Calculated properties

When LaPdP in P6₃/mmc is calculated with PET-OMat-S (machine-learned potential), the formation energy from the elements is -1.32 eV per atom.